{"compound": "Si(111), with one H on each top Si atom", "system": "etch step (*Si)3Si• + CF4(g) → (*Si)3SiF + CF3(g) (the dangling bond taking F from CF4), 1.15 nm² cell", "method": "transition-state theory on HSE06-D3(BJ)//r2SCAN+rVV10", "remark": "this method missed its lab check on barriers; semilocal DFT tends to lower or remove radicals' barriers", "log10 of the elementary-step rate per free surface site in s⁻¹ from the gas at p = 1 Torr and T = 25 °C": -21.1, "log10 of the elementary-step rate per free surface site in s⁻¹ from the gas at p = 1 Torr and T = 250 °C": -10.5, "log10 of the elementary-step rate per free surface site in s⁻¹ from the gas at p = 1 Torr and T = 600 °C": -4.7, "log10 of the forward rate constant (s⁻¹) at 25 °C, starting from the adsorbed reactant": -12.7}
{"compound": "α-cristobalite SiO2(101) with 4.9 single silanols per nm²", "system": "etch step (*CH2)2(*O)SiF + H2O(g) → (*CH2)(*O)SiF(OH) + *CH3 (H2O breaking the Si-C back bond; CH2 in place of two of the site's O neighbours), 1.63 nm² cell", "method": "transition-state theory on rev-vdW-DF2//r2SCAN+rVV10", "remark": "r2SCAN+rVV10 missed its lab check on barriers", "log10 of the gas-surface reaction rate per open site in s⁻¹ at 1 Torr and 25 °C, gas phase as the initial state": -25.5, "log10 of the gas-surface reaction rate per open site in s⁻¹ at 1 Torr and 250 °C, gas phase as the initial state": -13.9, "log10 of the gas-surface reaction rate per open site in s⁻¹ at 1 Torr and 600 °C, gas phase as the initial state": -7.5, "base-10 logarithm of the forward rate constant in s⁻¹ at 25 °C, with the adsorbed state as the initial state": -23.2, "base-10 logarithm of the forward rate constant in s⁻¹ at 250 °C, with the adsorbed state as the initial state": -8.1, "base-10 logarithm of the forward rate constant in s⁻¹ at 600 °C, with the adsorbed state as the initial state": 0.0}
{"compound": "Pt (111) surface, no adsorbates", "system": "etch step CH3F(g) → CH3 (on 1 Pt) + F (on 1 Pt) (CH3F breaking its C-F bond), 1.07 nm² cell", "method": "transition-state theory on RPBE//r2SCAN+rVV10", "remark": "not checked against measurements; its electronic state is in doubt", "log10 of the gas-surface reaction rate per open site in s⁻¹ at 1 Torr and 25 °C, gas phase as the initial state": -33.8, "log10 of the gas-surface reaction rate per open site in s⁻¹ at 1 Torr and 250 °C, gas phase as the initial state": -17.8, "log10 of the gas-surface reaction rate per open site in s⁻¹ at 1 Torr and 600 °C, gas phase as the initial state": -9.0}
{"compound": "Si0.5Ge0.5(100)-2×1 capped with one H per dimer atom", "system": "etch step (*Si)2GeF2 + HF(g) → (*Si)GeF3 + *SiH (HF breaking the Ge-Si back bond; once the site has reacted with 1 HF), at a site where one Ge atom starts bonded to F at 1.74, F at 1.76, Si at 2.39, Si at 2.39 Å, 1.22 nm² cell", "method": "transition-state theory on ωB97M-V//r2SCAN+rVV10 with a CCSD(T) cluster correction", "remark": "r2SCAN+rVV10 missed its lab check on barriers; one random arrangement of the alloy", "log10 of the gas-surface reaction rate per open site in s⁻¹ at 1 Torr and 25 °C, gas phase as the initial state": -28.1, "log10 of the gas-surface reaction rate per open site in s⁻¹ at 1 Torr and 250 °C, gas phase as the initial state": -14.8, "log10 of the gas-surface reaction rate per open site in s⁻¹ at 1 Torr and 600 °C, gas phase as the initial state": -7.6, "base-10 logarithm of the forward rate constant in s⁻¹ at 25 °C, with the adsorbed state as the initial state": -24.6, "base-10 logarithm of the forward rate constant in s⁻¹ at 250 °C, with the adsorbed state as the initial state": -8.6, "base-10 logarithm of the forward rate constant in s⁻¹ at 600 °C, with the adsorbed state as the initial state": -0.1}
{"compound": "clean Si(001)-2×1 with a single C atom at the nearest non-bonded equivalent surface site", "system": "reaction AsH3(g) → AsH2* + H* (dissociative adsorption) at the two atoms of one dimer (bare Si and bare Si), 2.36 nm² cell", "method": "transition-state theory on HSE06-D3(BJ)//r2SCAN+rVV10", "remark": "r2SCAN+rVV10 missed its lab check on barriers", "common logarithm of the barrier-crossing frequency per free site, in s⁻¹, from the gas at 1 Torr and 1000 °C": 4.4, "base-10 logarithm of the rate constant (s⁻¹) at 400 °C, with the adsorbed state as the initial state": 8.2, "base-10 logarithm of the rate constant (s⁻¹) at 600 °C, with the adsorbed state as the initial state": 9.2, "base-10 logarithm of the rate constant (s⁻¹) at 800 °C, with the adsorbed state as the initial state": 9.9, "base-10 logarithm of the rate constant (s⁻¹) at 1000 °C, with the adsorbed state as the initial state": 10.4}
{"compound": "clean α-Al2O3(0001) surface", "system": "etch step Cl2(g) → Cl (on 1 Al) + Cl (on 1 O) (Cl2 breaking its Cl-Cl bond), 1.37 nm² cell", "method": "transition-state theory on RPBE//r2SCAN+rVV10", "remark": "not checked against measurements", "log10 of the gas-surface reaction rate per open site in s⁻¹ at 1 Torr and 25 °C, gas phase as the initial state": -4.9, "log10 of the gas-surface reaction rate per open site in s⁻¹ at 1 Torr and 250 °C, gas phase as the initial state": -1.9, "log10 of the gas-surface reaction rate per open site in s⁻¹ at 1 Torr and 600 °C, gas phase as the initial state": -0.1, "base-10 logarithm of the forward rate constant in s⁻¹ at 25 °C, with the adsorbed state as the initial state": 2.2, "base-10 logarithm of the forward rate constant in s⁻¹ at 250 °C, with the adsorbed state as the initial state": 6.6}
{"compound": "Ge(111):H (1 H per top Ge)", "system": "etch step (*Ge)GeF3 + HF(g) → *GeH + GeF4(g) (HF breaking the last Ge-Ge back bond; once the site has reacted with 2 HF), 1.25 nm² cell", "method": "transition-state theory on rev-vdW-DF2//r2SCAN+rVV10", "remark": "r2SCAN+rVV10 missed its lab check on barriers; a barrierless path may exist; other bonds change too", "log10 of the elementary-step rate per free surface site in s⁻¹ from the gas at p = 1 Torr and T = 25 °C": -22.4, "log10 of the elementary-step rate per free surface site in s⁻¹ from the gas at p = 1 Torr and T = 250 °C": -11.6, "log10 of the elementary-step rate per free surface site in s⁻¹ from the gas at p = 1 Torr and T = 600 °C": -5.8, "log10 of the forward rate constant (s⁻¹) at 25 °C, starting from the adsorbed reactant": -18.6, "log10 of the forward rate constant (s⁻¹) at 250 °C, starting from the adsorbed reactant": -5.6, "log10 of the forward rate constant (s⁻¹) at 600 °C, starting from the adsorbed reactant": 1.4}
{"compound": "β-Si3N4(0001) with 6.0 OH and 6.0 NH per nm²", "system": "etch step (*N)2(*NH)Si(OH) + H2O(g) → (*N)2Si(OH)2···*NH2 (H2O adding across the Si-N back bond (to *NH), with a neighbouring group of the surface as the proton's relay), 1.50 nm² cell", "method": "transition-state theory on rev-vdW-DF2//r2SCAN+rVV10", "remark": "r2SCAN+rVV10 missed its lab check on barriers; the surface is metastable, as it has a lower form", "log10 of the elementary-step rate per free surface site in s⁻¹ from the gas at p = 1 Torr and T = 25 °C": -17.9, "log10 of the elementary-step rate per free surface site in s⁻¹ from the gas at p = 1 Torr and T = 250 °C": -9.8, "log10 of the elementary-step rate per free surface site in s⁻¹ from the gas at p = 1 Torr and T = 600 °C": -5.4, "log10 of the forward rate constant (s⁻¹) at 25 °C, starting from the adsorbed reactant": -16.2, "log10 of the forward rate constant (s⁻¹) at 250 °C, starting from the adsorbed reactant": -4.4, "log10 of the forward rate constant (s⁻¹) at 600 °C, starting from the adsorbed reactant": 1.8}